With r²SCAN molecular dynamics, we obtain for one impact of a neutral 25 eV Ar atom on F-covered W(110) (14.2 F nm⁻², added to the bare surface) (incidence along the normal, b = 1.27 Å to F at height 1.6 Å above the top and b = 1.48 Å to F at height 1.6 Å above the top, aimed 0.1 Å from the highest W atom, slab at 0 K, depths referenced to the host's highest atom, positive below, negative above) (remark: one trajectory, not a mean) a depth of the projectile at t = 55 fs of -2.16 Å, a depth of the projectile at t = 74 fs of -2.77 Å, a depth of the projectile at t = 92.6 fs of -3.37 Å and a depth of the projectile at t = 113.1 fs of -4.02 Å.
With r²SCAN+rVV10 on rescaled r²SCAN geometries, we obtain for Ar bound to the Si vacancy in Si2 Ti1 (#70) (5 Ti and 9 Si around the argon atom) (remark: not checked against measurements; the small cell strains the interstitial, raising its energy) an interstitial Ar–vacancy binding energy without zero-point correction (positive = attractive) of 4.75 eV and an E_b(Ar–vacancy) for interstitial Ar (positive = bound, incl. r²SCAN ZPE) of 4.75 eV.
Calculations on an O atom (bonded to 4 In; 3.59 Å from the defect) at an O vacancy holding two H (charge +2; as one H on metal and a hydroxyl; the missing O was bonded to 4 In; nearest metals In at 2.0 Å, In at 2.3 Å, In at 2.4 Å, In at 2.9 Å and In at 4.0 Å) in am-In2O3 with r²SCAN (remark: such values missed their lab check; a learned potential made the glass) yield a nuclear quadrupole coupling constant C_Q of ¹⁷O of 2.25 MHz and a quadrupolar asymmetry parameter η_Q of 0.61.
With PBEsol with a finer k-mesh on r²SCAN+rVV10 geometries, we obtain for the short-circuited TiN(111)/Pca2_1-Hf0.5Zr0.5O2(001)/TiN(111) heterostructure with each electrode terminated by its Ti plane (8 cation planes thick, ordered alloy, rock-salt TiN strained to fit the film, abrupt single-domain model, polarization counted from cubic fluorite, with Y in place of all the outermost cations and 1/2 O removed for each outermost cation at its top interface, at the bottom electrode) (remark: the same calculation in r2SCAN+rVV10 missed its lab check; includes any change in the interface's bonding) an electron barrier with polarization pointing away from the electrode minus that with it pointing toward the electrode of 0.39 eV.
Calculations on iodine diffusing interstitially in Al (#225) (kick-out geometry at rest (I replaces Al, which is ejected), at the highest saddle point of 3D diffusion, 6 nearest-neighbour Al, Al host atoms relaxed off their sites) with r²SCAN yield a minimum I-Al distance of 2.45 Å and a d(I–V_Al) with the vacancy at the nearest ideal Al site of 1.41 Å.
With GGA-PBEsol, we obtain for magnesium- and hafnium-codoped wurtzite AlN, with 16.7% and 16.7% of cation sites occupied, respectively ((0001) film, -3% biaxial strain, one Al32Mg8Hf8N48 SQS, lowest-barrier unconstrained switching path found, 48 f.u.) (remark: not checked against measurements) a ferroelectric switching barrier of 66.1 meV per formula unit.
With harmonic transition-state theory on rev-vdW-DF2, we obtain for the dissociation of adsorbed Si2H6 into adsorbed SiH3SiH2 and H on Br-precovered Mo(110) (3.6 Br atoms per nm²) (lateral cell area: 1.12 nm²) (remark: this method missed its lab check on clean surfaces' barriers; an adsorbate has partly split; it may split as it lands; may be too fast, as any rise to the separated fragments isn't counted; a reactant or product has no intact minimum; further bonds break past the saddle) a log10 of the rate constant of the forward reaction in s⁻¹ at 200 °C of 13.0, a log10 of the rate constant of the forward reaction in s⁻¹ at 300 °C of 13.1 and a log10 of the rate constant of the forward reaction in s⁻¹ at 400 °C of 13.1.
Calculations on a vanadium dopant on a gallium site in zinc blende GaAs (charge -1, spin 3/2, about C3v symmetry, nucleus: V with 4 As at 2.50 to 2.51 Å, part of the defect and with the most spin) with DD-PBE0 on HSE06 geometries (remark: transition-metal guests' couplings missed their lab check; the orbital term is left out, and may be large) yield a ⁵¹V isotropic HFCC of -43.9 MHz and a ⁵¹V anisotropic hyperfine coupling constant b (A_∥ = A_iso + 2b) of 10.1 MHz.
Calculations on the zinc–beryllium complex (Zn_Ga–Be_Ga) in wurtzite GaN (charge -1, spin 1/2, about C1 symmetry, nucleus: N with 1 Be at 1.81 Å, 2 Ga at 1.95 to 1.96 Å and 1 Zn at 2.30 Å, with the most spin) with r²SCAN on HSE06 geometries yield a ¹⁴N nuclear quadrupole coupling constant of 4.02 MHz and a net unpaired spin inside the atomic Voronoi polyhedron of 0.593 electrons.
With r²SCAN, we obtain for oxygen vacancy near the a-Al2O3/a-SiO2 interface (6.1 Å into the amorphous SiO2 from interface 1, total charge 0, reaction: among the atoms of Si-Si + H2O, a step that breaks O-H and forms Si-H) (remark: one path at one site in one model; may include a change elsewhere in the stack; not checked against measurements) a final-state energy relative to the isolated neutral site and gas-phase H2O of -3.99 eV.
Calculations on a zirconium dopant on an aluminum site (Zr_Al) in wurtzite AlN (charge -1, spin 1, about C3v symmetry, nucleus: Al with 4 N at 1.89 to 1.92 Å, 4.58 Å from the atom with the most spin) with r²SCAN on HSE06 geometries yield a ²⁷Al C_Q of 2.69 MHz and a net unpaired spin inside the atomic Voronoi polyhedron of 0.012 electrons.
With DD-PBE0 on HSE06 geometries, we obtain for Ga on Zr's site next to Nb on Zr's site in monoclinic ZrO2 (P21/c) (charge +1, spin 1/2, about C1 symmetry, nucleus: Nb with 7 O at 1.93 to 2.31 Å, part of the defect, 4.1 Å from the atom with the most spin) (remark: not checked against measurements; a lower, rearranged state exists) a nuclear quadrupole coupling constant for niobium-93 of -88.1 MHz.
Calculations on Mn impurity in Mo3 Si1 (#223) (chemical-potential range limited by precipitation of the pure elements or by vacancies forming spontaneously, without other compounds as competing phases) with RPBE on r²SCAN geometries (remark: the same calculation in r2SCAN missed its lab check; this route is in doubt) yield an activation energy for Mo-vacancy-mediated diffusion at equilibrium under Mo-rich conditions, referenced to the most stable site of 4.54 eV and an activation energy for Mo-vacancy-mediated diffusion at equilibrium under Si-rich conditions, referenced to the most stable site of 3.83 eV.
With r²SCAN on HSE06 geometries, we obtain for a platinum dopant on a titanium site (Pt_Ti) in rutile (TiO2) (charge -1, spin 1/2, about D2h symmetry, nucleus: Ti with 6 O at 1.91 to 2.01 Å, 2.95 Å from the atom with the most spin, mean of 2 alike) (remark: not checked against measurements) a ⁴⁷Ti QCC of 17.5 MHz.
Calculations on the (10-11) surface of TaN (P-6m2) (WC-type structure, 17.2 Å slab, relaxed in the 1×1 cell, cut between atomic planes 1.59 Å apart, with Ta outermost on one side and N on the other, on the side cut with N outermost, for the N atom 1.82 Å below the outermost atom) with r²SCAN (remark: r2SCAN probably overstates the clean faces' magnetism) yield an outward relaxation relative to the bulk-terminated position of 0.00 Å, a displacement parallel to the surface from the ideal bulk site of 0.00 Å, a q_Bader of -1.63 e, a minimum N-Ta distance of 2.226 Å and an atomic moment μ_at of 0.00 μ_B.
Calculations on a palladium dopant on a gallium site (Pd_Ga) in zinc blende GaP (#216) (net magnetization 2 μB (q = -1), 1 μB (q = -2)) with r²SCAN (remark: the spin is unsure; such values missed their lab check) yield a luminescence band width at 0 K for capture of an electron by the defect with charge -1 of 0.13 eV and a luminescence band width at 0 K for capture of a hole by the defect with charge -2 of 0.14 eV.
With r²SCAN, we obtain for an O atom (neighbours In at 2.14 Å (which has 5 O), In at 2.16 Å (5 O), In at 2.21 Å (5 O), In at 2.23 Å (6 O); 2.68 Å from the defect) at an O vacancy holding one H (charge +1; as H on metal; the missing O was bonded to 4 In; nearest metals In at 2.1 Å, In at 2.2 Å, In at 2.3 Å, In at 2.8 Å and In at 3.8 Å) in amorphous multicomponent oxide with In, Ga and Zn cations in a mole ratio of 4:1:1 (remark: such values missed their lab check; a learned potential made the glass) a nuclear quadrupole coupling constant C_Q of ¹⁷O of -2.54 MHz and a quadrupolar asymmetry parameter η_Q of 0.52.
Calculations on the removal of one surface atom as SiO(g) on O/Si0.5Ge0.5(100)-p(2×2) (buckled dimers) at 13.1 O nm⁻², from the clean surface (A = 1.23 nm² per surface cell) with HSE06//r²SCAN+rVV10 (remark: not checked against measurements; a rebuilt layer, which a real surface needn't reach; an upper bound; one random arrangement of the alloy) yield a removal energy at the easiest site found, with any ligands taken from the surface of 5.08 eV.
With r²SCAN + harmonic transition-state theory, we obtain for an added chlorine atom in amorphous Ta50N32O18 (mean across supercells, quantum tunneling not included) (remark: not checked against measurements; a cell of the glass isn't fully settled; the settled glass's own saddles weren't calculated, which makes the barrier unsure; a most stable site has a host atom moved to another place, and a lower one may have been missed; an unconverged hop may be higher; leaves out a cell with no converged saddle; for H in metallic glasses such barriers are mostly above the measured ones; a learned potential made the glass; may be off by several orders of magnitude) a lg(D/(m²·s⁻¹)) at 25 °C of -93.3, a lg(D/(m²·s⁻¹)) at 100 °C of -75.9 and a lg(D/(m²·s⁻¹)) at 400 °C of -45.2.
Calculations on an ordered monolayer of the carboxylic acid C7HF5O2 (R-COOH → RCOO* + ½ H2, R = pentafluorophenyl) on bare Ni(111) (3.85 molecules per nm², 2 per cell) with BEEF-vdW on rev-vdW-DF2 geometries (remark: not checked against measurements) yield a ΔE_rxn per molecule (vs uncoated surface + gas, negative if favourable) of -1.10 eV and a bare-substrate work function of 5.28 eV.
With HISS, we obtain for N-for-Si substitution near the SiO2/Si(001) interface (1.5 Å deep in the Si from interface 2, site with 2 O and 2 Si bonds) (remark: one site in one model; includes a wider rearrangement of the stack; its rebonding leaves an atom further out short of a bond; the same calculation in HSE06 missed its lab check) an ε(+1/0) − E_VBM, Si of 0.03 eV.
With r²SCAN+rVV10 + harmonic transition-state theory on rescaled r²SCAN geometries and vibrations, we obtain for oxygen diffusing interstitially in C1 W1 (#187) (direction of slowest transport, nearly the same in all directions) (remark: not checked against measurements; a lower path may have been missed; most of the impurity would be trapped at vacancies, so a measured diffusivity would be lower) a base-10 logarithm of the diffusivity D (m²/s) at 100 °C of -44.4, a base-10 logarithm of the diffusivity D (m²/s) at 400 °C of -27.1, a base-10 logarithm of the diffusivity D (m²/s) at 800 °C of -19.0, a diffusion activation energy Q (from the slope of the Arrhenius plot at 400 °C) of 2.89 eV and a log₁₀ of the diffusivity prefactor in m²/s at 400 °C of -5.5.
Calculations on vacancy-mediated migration of indium in Ir1 O2 (#136) (Ir sublattice, paired with V_Ir, rich limits at the elemental references or the onset of spontaneous vacancy formation, other compounds not considered) with optB86b-vdW on r²SCAN geometries (remark: the same calculation in r2SCAN missed its lab check; diffusion in real samples may be far faster) yield an E_a for diffusion, equilibrium c_v, Ir-rich of 7.53 eV and an E_a for diffusion, equilibrium c_v, O-rich of 4.69 eV.
With rev-vdW-DF2, we obtain for cleavage of SiH2I2* into SiHI2* + H* on a TaSi2(10-12) slab terminated by Si and pre-covered by 3.9 N(CH3)2 per nm² (lateral cell area: 1.53 nm²) (remark: not checked against measurements; an adsorbed state may be short-lived; it may split as it lands; the surface itself rearranges; the layer rearranges into a higher form than its reference, and a lower one may exist) a reaction energy with each species adsorbed separately of -0.17 eV.